{"compound": "bare W(110) versus amorphous InGaZnO4 with 6.9 OH per nm²", "system": "initial uptake of tetrakis(dimethylamido)hafnium after the inhibitor aniline (100 Pa; a full layer wherever it stays), precursor at 10 Pa", "method": "transition-state theory on optB88-vdW//r²SCAN+rVV10 (no better than guessing on published processes)", "remark": "r2SCAN+rVV10 missed its lab check on sticking probabilities; first steps on ideal surfaces, not a film's selectivity; one patch of a glass that a learned potential made; the slab has a lower form; this approach missed its lab check on selectivity; uptake on InGaZnO4 is rough; uptake on W(110) is rough", "log10 of the relative uptake rate on W(110) versus InGaZnO4 at 150 °C": 30.4, "log10 of the relative uptake rate on W(110) versus InGaZnO4 at 250 °C": 24.4}